formula	symmetry	system	theory	remark	result
Zn<sub>4</sub>SeS<sub>3</sub>	P-43m	Pt<sub>Zn</sub>, an ordered alloy	DFT-r2SCAN	the spin is unsure	no. of unpaired electrons for defect charge 0 2; no. of unpaired electrons for defect charge -1 1; no. of unpaired electrons for defect charge -2 0.0; μ_Pt in the PAW sphere at defect charge state q = 0 0.95 μB; μ_Pt in the PAW sphere at defect charge state q = -1 0.50 μB
monoclinic arsenic triselenide	P2<sub>1</sub>/c	Au<sub>As</sub>, on the 4e site with 3 Se neighbours at a mean 2.43 Å	r2SCAN+rVV10	the spin is unsure	no. of unpaired electrons for defect charge +2 0.0; no. of unpaired electrons for defect charge -1 1; no. of unpaired electrons for defect charge -2 0.0; μ_Au in the PAW sphere at defect charge state q = -1 0.17 μB
alpha-bismuth selenide	-	Ta<sub>i</sub>	r2SCAN+rVV10	the spin is unsure; a lower state may be missing	no. of unpaired electrons for defect charge +5 0.0; no. of unpaired electrons for defect charge +4 1; no. of unpaired electrons for defect charge +3 2; μ_Ta in the PAW sphere at defect charge state q = +4 0.56 μB; μ_Ta in the PAW sphere at defect charge state q = +3 1.01 μB
HZO	P-1	As<sub>O</sub>, an ordered alloy, on the 2i site with 1 Hf + 2 Zr + 1 O neighbours at a mean 2.20 Å	DFT-r2SCAN	-	no. of unpaired electrons for defect charge +7 0.0; no. of unpaired electrons for defect charge +5 0.0; no. of unpaired electrons for defect charge +3 0.0; no. of unpaired electrons for defect charge +2 1; no. of unpaired electrons for defect charge +1 0.0; no. of unpaired electrons for defect charge -1 0.0
ferroelectric strontium bismuth tantalate	-	Ag<sub>Bi</sub>	DFT-r2SCAN	the spin is unsure	no. of unpaired electrons for defect charge +3 1; no. of unpaired electrons for defect charge +2 0.0; no. of unpaired electrons for defect charge 0 0.0; no. of unpaired electrons for defect charge -2 0.0; μ_Ag in the PAW sphere at defect charge state q = +3 0.01 μB
bixbyite indium oxide	Ia-3	K<sub>In</sub>, on the 8a site with 6 O neighbours at a mean 2.18 Å	DFT-r2SCAN	the spin is unsure	no. of unpaired electrons for defect charge +2 0.0; no. of unpaired electrons for defect charge +1 1
Ga7AlAs8	F-43m	Ru on Ga's site, an ordered alloy, on the 4a site with 4 As neighbours at a mean 2.46 Å	DFT-r2SCAN	the spin is unsure	no. of unpaired electrons for defect charge +1 0.0; no. of unpaired electrons for defect charge 0 1; no. of unpaired electrons for defect charge -1 0.0; μ_Ru in the PAW sphere at defect charge state q = 0 0.55 μB
InAl<sub>3</sub>As<sub>4</sub>	P-43m	Ta<sub>In</sub>, an ordered alloy	DFT-r2SCAN	the spin is unsure	no. of unpaired electrons for defect charge +2 0.0; no. of unpaired electrons for defect charge +1 1; no. of unpaired electrons for defect charge 0 2; μ_Ta in the PAW sphere at defect charge state q = +1 0.67 μB; μ_Ta in the PAW sphere at defect charge state q = 0 1.23 μB
rhombohedral lanthanum aluminate	-	Ru<sub>La</sub>	DFT-r2SCAN	the spin is unsure	no. of unpaired electrons for defect charge +1 0.0; no. of unpaired electrons for defect charge 0 1; no. of unpaired electrons for defect charge -1 0.0; no. of unpaired electrons for defect charge -2 3; no. of unpaired electrons for defect charge -3 0.0; μ_Ru in the PAW sphere at defect charge state q = 0 0.85 μB
Ga<sub>3</sub>AlP<sub>4</sub>	P-43m	Mo<sub>i</sub>, an ordered alloy	DFT-r2SCAN	the spin is unsure; a lower state may be missing	no. of unpaired electrons for defect charge +2 2; no. of unpaired electrons for defect charge +1 1; no. of unpaired electrons for defect charge 0 0.0; μ_Mo in the PAW sphere at defect charge state q = +2 1.36 μB; μ_Mo in the PAW sphere at defect charge state q = +1 0.70 μB
MgZn<sub>3</sub>Se<sub>4</sub>	P-43m	Ga<sub>Zn</sub>, an ordered alloy	DFT-r2SCAN	-	no. of unpaired electrons for defect charge +1 0.0; no. of unpaired electrons for defect charge 0 1
MgZn7Se8	F-43m	Pt on Mg's site, an ordered alloy	DFT-r2SCAN	the spin is unsure	no. of unpaired electrons for defect charge 0 2; no. of unpaired electrons for defect charge -1 1; no. of unpaired electrons for defect charge -2 0.0; μ_Pt in the PAW sphere at defect charge state q = 0 0.93 μB; μ_Pt in the PAW sphere at defect charge state q = -1 0.55 μB
zincblende aluminum phosphide	-	Rh<sub>Al</sub>	DFT-r2SCAN	the spin is unsure	no. of unpaired electrons for defect charge +2 0.0; no. of unpaired electrons for defect charge +1 1
rhombohedral yttrium oxyfluoride	R-3m	Pt<sub>Y</sub>	DFT-r2SCAN	the spin is unsure	no. of unpaired electrons for defect charge +3 0.0; no. of unpaired electrons for defect charge +2 1; no. of unpaired electrons for defect charge 0 1; no. of unpaired electrons for defect charge -1 0.0; no. of unpaired electrons for defect charge -3 0.0; μ_Pt in the PAW sphere at defect charge state q = +2 0.43 μB
zinc orthostannate	P4<sub>1</sub>22	W<sub>i</sub>	DFT-r2SCAN	the spin is unsure; a lower state may be missing; the guest may have taken a host atom's site	no. of unpaired electrons for defect charge +6 0.0; no. of unpaired electrons for defect charge +5 1; no. of unpaired electrons for defect charge +4 2
Mg<sub>3</sub>CdTe<sub>4</sub>	P-43m	In<sub>Mg</sub>, an ordered alloy	r2SCAN+rVV10	-	no. of unpaired electrons for defect charge +1 0.0; no. of unpaired electrons for defect charge 0 1; no. of unpaired electrons for defect charge -1 0.0
Al<sub>8</sub>SbAs<sub>7</sub>	F-43m	P<sub>Al</sub>, an ordered alloy, on the 16e site with 3 As + 1 Sb neighbours at a mean 2.49 Å	DFT-r2SCAN	-	no. of unpaired electrons for defect charge +2 0.0; no. of unpaired electrons for defect charge +1 1; no. of unpaired electrons for defect charge 0 0.0; μ_P in the PAW sphere at defect charge state q = +1 0.11 μB
MgZnO<sub>2</sub>	Pmc2<sub>1</sub>	Ta<sub>i</sub>, an ordered alloy	DFT-r2SCAN	the spin is unsure; a lower state may be missing	no. of unpaired electrons for defect charge +5 0.0; no. of unpaired electrons for defect charge +4 1; no. of unpaired electrons for defect charge +3 0.0; no. of unpaired electrons for defect charge +1 0.0
wurtzite cadmium selenide	P6<sub>3</sub>mc	Mn<sub>i</sub>	r2SCAN+rVV10	a lower state may be missing	no. of unpaired electrons for defect charge +2 5; no. of unpaired electrons for defect charge +1 4; μ_Mn in the PAW sphere at defect charge state q = +2 4.41 μB; μ_Mn in the PAW sphere at defect charge state q = +1 4.02 μB
zircon (ZrSiO<sub>4</sub>)	-	Cl<sub>i</sub>	DFT-r2SCAN	the spin is unsure; a lower state may be missing	no. of unpaired electrons for defect charge +4 1; no. of unpaired electrons for defect charge +3 0.0; no. of unpaired electrons for defect charge +1 0.0; no. of unpaired electrons for defect charge -1 0.0; no. of unpaired electrons for defect charge -2 1; μ_Cl in the PAW sphere at defect charge state q = +4 0.28 μB
cadmium telluride	-	Ni<sub>Cd</sub>	r2SCAN+rVV10	-	no. of unpaired electrons for defect charge 0 2; no. of unpaired electrons for defect charge -1 1; μ_Ni in the PAW sphere at defect charge state q = 0 1.31 μB; μ_Ni in the PAW sphere at defect charge state q = -1 0.86 μB
Al<sub>2</sub>SbAs	P-4m2	O<sub>i</sub>, an ordered alloy	r2SCAN+rVV10	the spin is unsure; a lower state may be missing	no. of unpaired electrons for defect charge +1 1; no. of unpaired electrons for defect charge 0 0.0; no. of unpaired electrons for defect charge -1 1; no. of unpaired electrons for defect charge -2 0.0; μ_O in the PAW sphere at defect charge state q = +1 0.01 μB; μ_O in the PAW sphere at defect charge state q = -1 0.01 μB
hafnium silicate	I4<sub>1</sub>/amd	Mg<sub>Si</sub>	DFT-r2SCAN	-	no. of unpaired electrons for defect charge -1 1; no. of unpaired electrons for defect charge -2 0.0
alpha-Ga2O3	R-3c	interstitial Au	DFT-r2SCAN	the spin is unsure; a lower state may be missing	no. of unpaired electrons for defect charge +1 0.0; no. of unpaired electrons for defect charge -1 0.0
InAlP<sub>2</sub>	P-4m2	C<sub>i</sub>	DFT-r2SCAN	the spin is unsure; a lower state may be missing	no. of unpaired electrons for defect charge +2 0.0; no. of unpaired electrons for defect charge +1 1; no. of unpaired electrons for defect charge -1 1; μ_C in the PAW sphere at defect charge state q = +1 0.32 μB; μ_C in the PAW sphere at defect charge state q = -1 0.34 μB
CuAu-ordered GaAlAs<sub>2</sub>	-	Nb<sub>Ga</sub>, an ordered alloy	DFT-r2SCAN	the spin is unsure	no. of unpaired electrons for defect charge +2 0.0; no. of unpaired electrons for defect charge +1 1; no. of unpaired electrons for defect charge 0 2; μ_Nb in the PAW sphere at defect charge state q = +1 0.73 μB; μ_Nb in the PAW sphere at defect charge state q = 0 1.35 μB
rhombohedral barium titanate	-	Ag<sub>Ti</sub>	DFT-r2SCAN	the spin is unsure	no. of unpaired electrons for defect charge +1 0.0; no. of unpaired electrons for defect charge 0 1; no. of unpaired electrons for defect charge -1 2; no. of unpaired electrons for defect charge -2 1; no. of unpaired electrons for defect charge -3 0.0; μ_Ag in the PAW sphere at defect charge state q = 0 0.32 μB
wurtzite beryllium oxide	P6<sub>3</sub>mc	W<sub>Be</sub>	DFT-r2SCAN	the spin is unsure	no. of unpaired electrons for defect charge +4 0.0; no. of unpaired electrons for defect charge +3 1; no. of unpaired electrons for defect charge +2 2; no. of unpaired electrons for defect charge 0 0.0; no. of unpaired electrons for defect charge -1 1; no. of unpaired electrons for defect charge -2 0.0
C-type scandium oxide	-	Nb<sub>Sc</sub>, on the 8a site with 6 O neighbours at a mean 2.12 Å	DFT-r2SCAN	the spin is unsure	no. of unpaired electrons for defect charge +2 0.0; no. of unpaired electrons for defect charge +1 1; no. of unpaired electrons for defect charge 0 2; no. of unpaired electrons for defect charge -1 3; no. of unpaired electrons for defect charge -2 2; μ_Nb in the PAW sphere at defect charge state q = +1 0.71 μB
Si2CN4	Aea2	interstitial Cr	DFT-r2SCAN	a lower state may be missing	no. of unpaired electrons for defect charge +3 3; no. of unpaired electrons for defect charge +2 4; no. of unpaired electrons for defect charge 0 2; no. of unpaired electrons for defect charge -1 1; no. of unpaired electrons for defect charge -2 2; no. of unpaired electrons for defect charge -3 3